| Compound | Symmetry | System | Functional | Volume per atom [Å³ per atom] |
|---|---|---|---|---|
| Mo₂Co₅Rh | Amm2 | ε_biax = +3% in the (010) plane | PET-OMat-S (machine-learned potential) | 12.5 |
| Ag2N2C2SO | Pm | - | rev-vdW-DF2 | 17.2 |
| Ag5Cu3 | I4mm | - | r2SCAN | 15.1 |
| In2SbAs | P-6m2 | at 1 GPa | PET-MAD-S 1.6 (machine-learned potential) | 25.3 |